{"compound": "BiPd2Te2", "space_group": "P63/mmc", "method": "r2SCAN+rVV10", "interband ε2 (3 eV)": 11, "interband ε2 (5 eV)": 4.7}